reaction Ti(CH3)Cp2* → Ti(CH3)(Cp)* + (Cp)* on N/Ti-terminated TiN(100)
functional: rev-vdW-DF2
transition-state Ti–C bond length for the bond being broken: 3.02 angstrom
absolute value of the transition-state imaginary frequency, frozen slab: 101 cm-1
q_Bader(ads) at the TS: -0.41 e
change in forward activation energy on including zero-point energy: -0.01 eV